| compound | symmetry | system | functional | remark | result |
|---|---|---|---|---|---|
| dissociation of adsorbed Al(CH$_{3}$CH(CH$_{2}$)CH$_{3}$)3 into adsorbed Al(CH$_{3}$CH(CH$_{2}$)CH$_{3}$)2 and CH$_{3}$CH(CH$_{2}$)CH$_{3}$ on Al/Ru-terminated RuAl(110) | - | - | r²SCAN+rVV10//rev-vdW-DF2 | this method puts whole depositions too far uphill; the slab's lower magnetic state isn't used | Δ$_{r}$E for separately adsorbed species -0.48 eV |
| TiTaN$_{2}$ | I4$_{1}$/amd | Nb-for-Ti substitution (NbTi), an ordered alloy | r²SCAN | not checked against measurements | Nb impurity formation energy, referenced to bulk Nb and bulk Ti 1.61 eV |
| w-AlN | - | Ge–C complex (GeAl–CN), charge -2, atom: C with 3 Al at 1.92 to 1.93 Å and 1 Ge at 1.96 Å, part of the defect | HSE06 ΔSCF on r²SCAN geometries | such values missed their lab check | C 1s core-level binding energy shift relative to substitutional C on the N site in charge state -1 0.32 eV |
| dimer-reconstructed (100) face of Si$_{0.5}$Ge$_{0.5}$ with OH bound to each dimer's silicon atom and H to its germanium partner, alternating sides along the row | - | etch step (*Ge)2(*GeH)Si(OH) + HF(g) + HF(g) → (*Ge)(*GeH)SiF(OH) + *GeH + HF(g) (HF breaking the Si-Ge back bond, with a second HF as the proton's relay), at the Si that starts bonded to O at 1.66, Ge at 2.39, Ge at 2.39 and Ge at 2.46 Å, whose 2.39 Å bond breaks, 1.22 nm² cell | HSE06-D3(BJ)//r²SCAN+rVV10 | its k-points omit Γ, so the gap may be too wide; one random arrangement of the alloy | calculated E$_{gap}$ (thin slab, incl. surface states, before reaction) 1.89 eV; E$_{HOMO}$ − E$_{vac}$ of the slab before reaction -4.99 eV; lowest unoccupied level of the slab relative to the vacuum level before reaction -3.10 eV; calculated post-step slab gap (thin slab, incl. surface states, free of gaseous products) 2.03 eV; top of the slab's occupied states relative to vacuum at the end of the step, with any evolved gas removed -5.17 eV; E$_{LUMO}$ of the reacted slab (E$_{vac}$ = 0, any gas product removed) -3.14 eV |
| beta-Ga$_{2}$O$_{3}$ | - | Si–Mg complex (SiGa–MgGa), charge 0, at a 6-fold site of Ga and a 4-fold site of Ga, C1 symmetry, local vibrational mode: the 3rd highest of 4, mainly a stretch of O-Si | r²SCAN | its lab check passed, but had no case like this | ν$_{harm}$ 861 cm⁻¹; harmonic LVM frequency ω with ³⁰Si instead of ²⁸Si as the defect Si atom 853 cm⁻¹; ¹⁸O-labelled mode wavenumber in the harmonic approximation (label replacing one ¹⁶O at 1.65 Å from the Si of the defect) 842 cm⁻¹ |
| zircon-type HfSiO$_{4}$ | - | Si–N complex (SiHf–NO), charge +3, atom: N with 2 O at 1.46 Å, 1 Si at 1.85 Å and 1 Hf at 2.91 Å, part of the defect | r²SCAN | - | ground-state Bader charge of N -0.28 e |
| HfO2 | Pca21 | In on Hf's site, charge +1, spin 1, about C1 symmetry, nucleus: O with 3 Hf at 2.11 to 2.25 Å and 1 O at 2.34 Å, 4.43 Å from the atom with the most spin | HSE06 | a lower, rearranged state exists; the electron may be partly the host's own | principal component of A(¹⁷O) with the smallest absolute value 7.69 MHz; ¹⁷O principal hyperfine coupling constant (middle by magnitude) 9.17 MHz; ¹⁷O A-tensor eigenvalue of largest magnitude -91.4 MHz; core contribution to the ¹⁷O Fermi contact term 28.9 MHz |
| α-cristobalite SiO$_{2}$(101) with a single-silanol density of 4.9 nm⁻² | - | reaction O-Sn(NMe2)3* + H2S → O-Sn(NMe2)2(SH)* + HNMe2 (co-reactant's ligand exchange; following O-H* + Sn(NMe2)4 → O-Sn(NMe2)3* + HNMe2; the grafted Sn is bonded to one O of the surface), 1.63 nm² cell | HSE06-D3(BJ)//r²SCAN+rVV10 with a CCSD(T) cluster correction | not checked against measurements | ΔE$_{ads}$ of the pre-reaction complex (negative when bound) -0.56 eV; reaction energy from separated reactants to separated products -0.60 eV; net energy change for adsorption plus surface reaction, starting from separated reactants and excluding product desorption -0.62 eV; energy of desorption of the volatile reaction product 0.02 eV |
| rock-salt MgO | - | vacancy–Sc complex (VO–ScMg), charge 0, spin 1/2, about C2v symmetry, nucleus: Mg with 5 O at 2.10 to 2.12 Å, 4.08 Å from the atom with the most spin | r²SCAN on HSE06 geometries | the isotropic part lacks core polarization | isotropic hyperfine constant a(²⁵Mg) 8.22 MHz; ²⁵Mg axial hyperfine parameter b (A∥ = a + 2b) 0.42 MHz |
| carbon interstitial (C_i) in the vicinity of the SiO$_{2}$–4H-SiC(1-100) interface | - | 1.2 Å into the amorphous SiO2 from interface 2, bonded to 1 C + 3 Si at charge +2, bonded to 4 Si at charge -2 | HSE06 | one site in one model; the defect moves or rebonds away from this site | net spin moment, q = -1 1 μB; shortest bond length of the C atom, to Si, charge state -1 1.843 angstrom; IAO partial charge on C (charge state -1) -1.10 e; largest Hirshfeld atomic magnetic moment, on C, in charge state -1 0.55 μB |
| Ge(111), with one H on each top Ge atom | - | reaction Ge-H* + WF6 → Ge-WF5* + HF (ligand exchange on a hydrogen-ended surface), 1.25 nm² cell | transition-state theory on RPBE//r²SCAN+rVV10 | not checked against measurements | common logarithm of the barrier-crossing frequency per free site, in s⁻¹, from the gas at 1 Torr and 100 °C -28.6; common logarithm of the barrier-crossing frequency per free site, in s⁻¹, from the gas at 1 Torr and 200 °C -22.2; common logarithm of the barrier-crossing frequency per free site, in s⁻¹, from the gas at 1 Torr and 300 °C -18.0; common logarithm of the barrier-crossing frequency per free site, in s⁻¹, from the gas at 1 Torr and 400 °C -15.0 |
| Al(CH$_{3}$)$_{3}$* → Al(CH$_{3}$)$_{2}$* + CH$_{3}$* on Al-terminated Al$_{3}$Ta(110) with 8.6 CH$_{3}$O nm⁻² preadsorbed | - | 1.4 nm² cell | harmonic transition-state theory on RPBE//rev-vdW-DF2 | the surface itself rearranges; the layer rearranges into a higher form than its reference, and a lower one may exist; an adsorbed state may be short-lived; the layer has a lower arrangement that the search missed; the saddle has no imaginary mode on a rigid slab; getting through the layer probably has a higher barrier | log10(k$_{rev}$/s⁻¹) at 300 °C, per site at unit coverages -15.4 |